Simulation summary

compound  symmetry  case  method  substitution energy E_sub [eV]
Ta3Al2C  P4132  Sc substituting for Ta, 1 in 12  HSE06  0.26